Calculated properties

## Al6Te2S (C2/m)
DFT (PBEsol) results
density of states within about 0.2 eV of the Fermi energy: 0.375 states/eV per atom

## Cd2Zn2SeTe3 (Fmm2)
PET-OMAD-S (machine-learned potential) results
remark: without LO-TO splitting
highest-frequency Γ mode without LO–TO splitting: 190 cm-1

## Np2Pt2Sn (P4/mbm)
LDA (VWN) results
density of states within about 0.2 eV of the Fermi energy: 3.441 states/eV per atom
spin polarisation of the electronic states near the Fermi level: 81.18 %
maximum spin magnetic moment on a single atom: 3.312 μB

## Pt4Al (I4/m)
DFT (PBEsol) results
V/N: 14.8 Å³/atom

## CdZnS2 (P-4m2), -1.6% biaxial strain in the (110) plane
DFT (PBEsol) results
remark: without LO-TO splitting
highest-frequency Γ mode without LO–TO splitting: 316 cm-1

## CoNi2Ga (P4/mmm)
hybrid DFT (HSE06) results
remark: doubtful
V/N: 11.7 Å³/atom

## AuAsSe (P21/m), at 1.5 GPa
PET-OMat-S (machine-learned potential) results
V/N: 20.7 Å³/atom

## InGa7Se7S (P3m1), (0001) plane strained biaxially by +3%, remaining dimensions unchanged
PBEsol+D3(BJ) results
average electron effective mass: 0.10 m0